| Crystal | System | Method | Remark | Result |
|---|---|---|---|---|
| interstitial O atom close to the interface of a-Al2O3 with bixbyite-type In2O3(001) | 7.5 Å into the bixbyite In2O3 from interface 1, bonded to 1 In + 2 O at charge +2, bonded to 4 In at charge -2, Fermi level at the VBM of bixbyite In2O3, against O2 molecules | HISS | one site in one model; not checked against measurements | defect formation energy in charge state +1 0.08 eV; defect formation energy in charge state 0 1.61 eV |
| free-standing (100)-oriented film of polar orthorhombic HfO2 (Pmn21, 8 cation layers thick) | indexed on a 3.4 × 5.1 × 3.8 Å cell, with 3 H2O taken up on each face per 39 Å² cell | PBEsol on r2SCAN+rVV10 geometries | not checked against measurements; sensitive to the arrangement of H | absolute vacuum-level difference between the two surfaces 0.00 eV |
| non-crystalline In–Ga–Zn oxide with [In]:[Ga]:[Zn] = 2:1:2 | O atom (bonded to 1 In, 1 Ga and 1 Zn; 3.12 Å from the defect) at interstitial H (charge -1; as a hydroxyl; nearest metals Zn at 2.5 Å, In at 2.8 Å, In at 3.0 Å, In at 3.1 Å and Zn at 3.2 Å) | HSE06 on r2SCAN geometries | such values missed their lab check; a learned potential made the glass; metals trap two of the electrons, and in HSE06 such forms are almost never as stable as charge +1 | NQCC C_Q for ¹⁷O 4.78 MHz |
| migration of C atoms along the symmetric Σ7 [-111] tilt grain boundary on the (321) plane in fcc Cu | - | r2SCAN | this method missed its lab check | relative stability of substitutional C (energy above the lowest-energy C state there) 0.32 eV; interstitial carbon energy relative to the most stable carbon state there 0.00 eV |